Computed values

formula & space group & theory & result \\
\hline
cubic Pt$_{3}$Zr & - & DFT-r2SCAN & N(E) within ~0.4 eV of E$_{F}$ 0.275 states/eV per atom; Hill-averaged shear modulus G$_{H}$ 112.1 GPa; Hill Young's modulus E$_{H}$ 291.6 GPa; second-order elastic constant C$_{11}$ 363.8 GPa; second-order elastic constant C$_{12}$ 182.7 GPa; second-order elastic constant C$_{44}$ 129.4 GPa \\
MgCdB4 & Pmmm & DFT-r2SCAN & N(E) within ~0.4 eV of E$_{F}$ 0.194 states/eV per atom; ΔE$_{mix}$ vs. P6/mmm MgB$_{2}$ and P6/mmm CdB$_{2}$ 13.67 meV/atom \\
Al$_{3}$PdSr & Fmm2 & HSE03 & N(E) within ~0.4 eV of E$_{F}$ 0.395 states/eV per atom \\
Al2HfN2 & C2/m & BEEF-vdW & N(E) within ~0.4 eV of E$_{F}$ 0.299 states/eV per atom \\
TiRu6P4 & P-6m2 & DFT-HSE06 & N(E) within ~0.4 eV of E$_{F}$ 0.271 states/eV per atom \\
PtCo$_{3}$Mg$_{4}$Sb$_{4}$ & P-43m & DFT-r2SCAN & N(E) within ~0.4 eV of E$_{F}$ 0.734 states/eV per atom; highest Γ-point phonon frequency of the simulation cell 293.3 1/cm; ΔE$_{mix}$ vs. F-43m MgCoSb and F-43m MgPtSb -3.258 meV/atom \\
RbCsH$_{2}$Po$_{2}$ & Amm2 & DFT-r2SCAN & N(E) within ~0.4 eV of E$_{F}$ 0.458 states/eV per atom; ΔE$_{mix}$ vs. Amm2 RbHPo and Amm2 CsHPo 4.828 meV/atom \\
CaBa$_{2}$Si$_{6}$ & R-3 & DFT (LDA) & N(E) within ~0.4 eV of E$_{F}$ 0.281 states/eV per atom; ΔE$_{mix}$ vs. P-3m1 BaSi$_{2}$ and P-3m1 CaSi$_{2}$ 18.85 meV/atom \\
SnW$_{3}$S$_{7}$Se & P3m1 & vdW-DF-cx & N(E) within ~0.4 eV of E$_{F}$ 0.106 states/eV per atom \\
Sc2BiTe & C2/m & vdW-DF-cx & N(E) within ~0.4 eV of E$_{F}$ 0.620 states/eV per atom \\
Sr4IrRu & P4/mmm & DFT-PBEsol & N(E) within ~0.4 eV of E$_{F}$ 0.764 states/eV per atom; highest Γ-point phonon frequency of the simulation cell 159.8 1/cm \\
ordered NbAs$_{0.125}$P$_{0.875}$ & Cmm2 & r2SCAN+rVV10 & N(E) within ~0.4 eV of E$_{F}$ 0.222 states/eV per atom \\